Simulation summary

the reaction CH2CCCHCHCH* → CH2CCCHCHC* + H* on Al/Ir-terminated IrAl(110) / rev-vdW-DF2 (remark: not checked against measurements) / energy of reaction with all species adsorbed separately 0.03 eV
bare W(110), reaction Hf(MeCp)2Me(OMe) → C14H19HfO* + H* (by C-H scission; Hf(MeCp)2Me(OMe) = methoxo(methyl)bis(methylcyclopentadienyl)hafnium) at a full inhibitor layer of ethanol (bound by EtOH → C2H5O* + ½ H2; 6.7 per nm²), 1.48 nm² cell / rev-vdW-DF2//r²SCAN+rVV10 (remark: not checked against measurements; a product has no bond to the surface, and might desorb; the inhibitors move aside, over an unknown barrier) / reaction energy to the adsorbed products, relative to the separated reactants 0.86 eV